First-principles data

intermetallic Ca2Au (Cmce, orthorhombic) was studied in HISS, where its calculated bandgap equals 0.00 eV.